First-principles data

r2SCAN gives NaF5 (I41/amd, tetragonal) a m_e* of 0.47 m0. r2SCAN gives Ga8N4As3Sb (P3m1, trigonal) a reflectance R at λ = 589 nm of 22.18 %, a RI at 589 nm of 2.741, an imaginary refractive index (589 nm) of 0.307, a RI at 193 nm of 1.853 and an imaginary refractive index (193 nm) of 2.542.